Li3HoSb2 (P-3m1), Mg substitutional on Ho, in the growth environment that most promotes this defect | r2SCAN with HSE06 band edges | energy of defect formation with the Fermi level at the gap centre: 0.40 eV
kesterite-type CZTS, Al substitutional on Sn, in the growth environment that most promotes this defect | r2SCAN with HSE06 band edges | energy of defect formation with the Fermi level at the gap centre: 0.31 eV
spinel Er2MgSe4, interstitial Se, in the growth environment that most promotes this defect | r2SCAN+rVV10 with HSE06 band edges | energy of defect formation with the Fermi level at the gap centre: 1.18 eV
CuNbS3 (Pnma), Mg substitutional on Cu, in the growth environment that most promotes this defect | r2SCAN with HSE06 band edges | energy of defect formation with the Fermi level at the gap centre: 0.83 eV